Within GW (G0W0@LDA), tetragonal ordered Sc<sub>0.5</sub>Al<sub>0.5</sub>N in P4/mmm (-1.2% biaxial strain in the (100) plane) is found to have a calculated VBM–CBM gap of 1.6 eV.

Within GGA-PBE, orthorhombic ordered InP<sub>0.75</sub>Sb<sub>0.25</sub> in Amm2 is found to have a cell volume per atom of 29 A^3/atom.

cubic AuCdSb in F-43m (-1.2% uniaxial strain along [001]) was studied in PET-OMat-S (machine-learned potential), where its E<sub>strain</sub> equals 0.120 meV/atom and its uniaxial stress (tension positive) equals -0.140 GPa.

Within HSE06, Pt2Bi2Te5 in P-3m1 is found to have a calculated VBM–CBM gap of 0.0 eV.

Within GGA-PBEsol, CSi7 in R3 (-0.8% biaxial strain in the (0001) plane) is found to have an ε<sub>zz</sub> (z normal to the (0001) plane) of 0.482 %.

Within r2SCANh, CoAs2 in P21/c (+1.5% shear strain between [010] and [001]) (remark: doubtful: the step to a band edge, which was taken from another method's bands, may not hold here) is found to have a calculated smallest direct gap of 0.759 eV. As measured, unstrained CoAs2 (P21/c) has a band gap of 0.35 eV (thermal gap, approximate).

In4TeSe2S in P3m1 (P3m1 order with 12% unlike pairs) was studied in PBE+D4, where its ΔH<sub>f</sub> equals -0.4 eV/atom.

Within SCAN, orthorhombic Nb<sub>2</sub>Se<sub>5</sub> in Pbam (remark: doubtful: the gap is so narrow that the bands may be inverted) is found to have a conduction-band effective mass of 0.32 m₀.